First-principles data

aqueous [Cu(H2PO4)2(H2O)3] complex, square pyramidal, doublet, ligand bound by 2 phosphoryl O, protonated at phosphoryl O ×4; ligand, in any protonation state: phosphate; B3LYP-D4/C-PCM with 12 explicit outer waters; mean bond length from Cu to the ligand's phosphoryl O: 1.968 Å; mean bond length from Cu to water: 2.119 Å; number of hydrogen bonds donated to the outer waters: 8; number of hydrogen bonds accepted from the outer waters: 8